Simulation summary

We ran HSE06 on Mg₃Te₄Zn [#121] and found that its net spin moment is 0.00 μ_B/atom.

We ran r2SCAN on Zr5Ge3 [P63/mcm] and found that its net spin moment is 0.00 μ_B/atom.

We ran r2SCAN+rVV10 on In₄Sb₂SiTe [#121] and found that its net spin moment is 0.00 μ_B/atom.

When Au₂Ba₄CaO₈ [#139] is calculated with r2SCAN, the net spin moment is 0.00 μ_B/atom.

We ran HSE06 on LuCu2O4 [I41/a] and found that its net spin moment is 0.00 μ_B/atom.

When Os₂Si₂Tb [#139] is calculated with r2SCAN (remark: 4f moments left out), the net spin moment is 0.00 μ_B/atom.

We ran r2SCAN on GeO₇₂Sr₁₁V₂₄ [#6] and found that its net spin moment is 0.00 μ_B/atom.

We ran PBEsol on Ge₂MgNi₂Y [#164] and found that its net spin moment is 0.00 μ_B/atom.

We ran r2SCAN on Pt₆SbSc [#123] and found that its net spin moment is 0.00 μ_B/atom.

When CuScSi [#189] is calculated with r2SCAN, the net spin moment is 0.00 μ_B/atom.

We ran HSEsol on CsNaTe [#129] and found that its net spin moment is 0.00 μ_B/atom.

When MoCo23Rh24As24 [Pm] is calculated with r2SCAN (remark: the magnetic order is undecided), the net spin moment is 0.27 μ_B/atom.

When Gd₂O₇Ru₂ [#227] is calculated with r2SCAN (remark: the magnetic order is undecided), the net spin moment is 0.00 μ_B/atom.

We ran r2SCAN+U on Mg₂MoO₄ [#61] (remark: the magnetic order is undecided) and found that its net spin moment is 0.29 μ_B/atom.

We ran r2SCAN on B₂FGdO₄ [#14] and found that its net spin moment is 0.00 μ_B/atom.

We ran r2SCANh on MgN₂Zr [#141] and found that its net spin moment is 0.00 μ_B/atom.

When Ca₂₄Hf₃IrO₃₂ [#221] is calculated with r2SCAN (remark: the magnetic order is undecided), the net spin moment is 0.02 μ_B/atom.

When zeta′-Au₅Sn is calculated with r2SCAN+rVV10, the net spin moment is 0.00 μ_B/atom.

When Zr2TiSi2 [P4/mbm] is calculated with r2SCAN, the net spin moment is 0.00 μ_B/atom.

When C14 CdCu₂ is calculated with r2SCAN, the net spin moment is 0.00 μ_B/atom.

We ran r2SCAN on La₂O₉Se₃ [#62] and found that its net spin moment is 0.00 μ_B/atom.

When HfSnO4 [P2/c] is calculated with HSE06, the net spin moment is 0.00 μ_B/atom.

We ran HSE06 on alpha-HO₂Sc and found that its net spin moment is 0.00 μ_B/atom.

When Te₅Ti [#63] is calculated with r2SCAN+rVV10, the net spin moment is 0.00 μ_B/atom.

When HfRhBi [F-43m] is calculated with r2SCAN, the net spin moment is 0.00 μ_B/atom.

We ran r2SCAN on SbTa [#198] and found that its net spin moment is 0.00 μ_B/atom.

We ran HSEsol on CaCs₂Te₂ [#72] and found that its net spin moment is 0.00 μ_B/atom.

We ran r2SCAN on Ag₂Si₂Sm [#139] (remark: 4f moments left out) and found that its net spin moment is 0.00 μ_B/atom.

When KS₂Zr [#166] is calculated with r2SCAN+rVV10, the net spin moment is 0.00 μ_B/atom.

When Cu₂GeSTe₃Zn [#8] is calculated with HSE06, the net spin moment is 0.00 μ_B/atom.

We ran r2SCAN on LaO₃Sr₂ [#71] and found that its net spin moment is 0.00 μ_B/atom.

When Bi₂SbSe₃ [#164] is calculated with r2SCAN, the net spin moment is 0.00 μ_B/atom.